Computed values

## LuCuIn (space group P-62m)
r2SCAN results
density: 9.87 g cm⁻³
signed distance to the hull of all other phases (positive above): -42 meV atom⁻¹
cohesion energy: 4.00 eV/atom
density of states at the Fermi energy: 0.32 per eV per atom